Calculated properties

| Crystal | Space group | System | Theory | Result |
|---|---|---|---|---|
| Sc3Pt4Al | P4/mmm | - | DFT (r2SCAN) | electric field gradient (EFG) V$_{zz}$ at aluminum nuclei -0.35 ×10²¹ V/m²; electric field gradient asymmetry η at the aluminum nucleus 0.00; unsigned quadrupole coupling constant (QCC) of Al 1.25 MHz; highest NQR transition frequency for Al 0.375 MHz |
| triclinic SnMnK$_2$Cl$_6$ | P$\bar{1}$ | - | r2SCAN+U+rVV10 | largest magnetic moment from the spin density integrated over an atomic sphere 4.47 μB |
| trigonal InHgSeI | P3m1 | - | r2SCAN+rVV10 | electric field gradient (EFG) V$_{zz}$ at indium nuclei -11.0 ×10²¹ V/m²; electric field gradient asymmetry η at the indium nucleus 0.00; unsigned quadrupole coupling constant (QCC) of In 205 MHz; highest NQR transition frequency for In 34.2 MHz; electric field gradient (EFG) V$_{zz}$ at selenium nuclei -11.6 ×10²¹ V/m²; electric field gradient asymmetry η at the selenium nucleus 0.00 |
| rhombohedral TaK$_3$PoSe$_3$ | R3m | - | r2SCAN+rVV10 | conduction-band effective mass 1.40 m₀ |
| K4Os2OCl10 | I4/mmm | - | r2SCAN with spin–orbit coupling | valence-band spin splitting 0.00 meV; valence-band spin-splitting coefficient α 0.00 eV Å; conduction-band spin splitting 0.00 meV; SOC-induced spin-splitting parameter α (conduction band) 0.00 eV Å |
| tetragonal AgRu$_2$Y$_3$ | P4/mmm | 99Ru Mössbauer parameters | DFT (r2SCAN) | isomeric shift of ruthenium referred to Ru metal -0.11 mm/s; Ru quadrupole coupling constant 0.26 mm/s; electric field gradient (EFG) V$_{zz}$ at ruthenium nuclei 3.33 ×10²¹ V/m²; electric field gradient asymmetry η at the ruthenium nucleus 0.00 |
| tetragonal SnIrRhLaP | P4/nmm | - | DFT (r2SCAN) | interband ε$_2$ at 3 eV 12; interband ε$_2$ at 5 eV 8.9 |
| triclinic NbOTe$_4$Cl$_4$ | P$\bar{1}$ | - | r2SCAN+rVV10 | Nb 4d orbital occupancy per atom 2.8; centre of gravity of the occupied Nb 4d states with respect to the top of the valence band -4.50 eV; O 2p orbital occupancy per atom 4.7; centre of gravity of the occupied O 2p states with respect to the top of the valence band -4.16 eV; Te 5s orbital occupancy per atom 1.9; centre of gravity of the occupied Te 5s states with respect to the top of the valence band -10.90 eV |
| monoclinic IrFeO$_4$ | P2/c | - | r2SCAN+U | orbital-resolved DOS at E$_F$ for Fe 3d (eV⁻¹ per Fe atom) 0.054; orbital-resolved DOS at E$_F$ for Ir 5d (eV⁻¹ per Ir atom) 1.10; orbital-resolved DOS at E$_F$ for O 2p (eV⁻¹ per O atom) 0.27 |
| triclinic KV$_2$P$_4$O$_{14}$ | P$\bar{1}$ | - | r2SCAN+U | site-resolved magnetic moment (V) 1.21 μB |
| C14H11EuN2O11 | P-1 | - | r2SCAN+rVV10 | energy above hull (E$_{hull}$) 160 meV atom⁻¹; cohesive energy (E$_{coh}$) 5.31 eV/atom; mass density 2.34 g/cm3 |
| monoclinic Fe$_2$Si$_2$O$_7$ | P2$_1$/c | - | r2SCAN+U | largest magnetic moment from the spin density integrated over an atomic sphere 3.81 μB; energy difference E$_{non}$-AM − E$_{AM}$ between the most stable non-altermagnetic and altermagnetic orders -1.1 meV per magnetic atom |
| orthorhombic KYSe$_2$O$_6$ | Pnma | - | DFT (r2SCAN) | shortest Se–O distance 1.69 Å; shortest Y–O distance 2.23 Å; shortest K–O distance 2.81 Å |
| CsCeCr2O8 | C2/m | - | r2SCAN+U shifted to the HSE06 gap | theoretical onset energy in excess of the band gap E$_g$ 0.15 eV; direct optical absorption onset E$_{onset}$ at 10 μm⁻¹ 4.95 eV; absorption coefficient at 589 nm from direct transitions 1.1 per μm; photovoltaic efficiency limit of a 0.5 μm film from direct optical transitions 5.7 % |
| orthorhombic silver thiophosphate | Pmn2$_1$ | - | DFT (r2SCAN) | conduction-band effective mass 0.26 m₀ |
| monoclinic Zn$_2$La$_3$Si$_4$ | C2/m | - | DFT (r2SCAN) | elastic stiffness constant C$_{11}$ 168 GPa; elastic stiffness constant C$_{12}$ 46.0 GPa; elastic stiffness constant C$_{13}$ 35.4 GPa; elastic stiffness constant C$_{22}$ 178 GPa; elastic stiffness constant C$_{23}$ 46.0 GPa; elastic stiffness constant C$_{33}$ 184 GPa |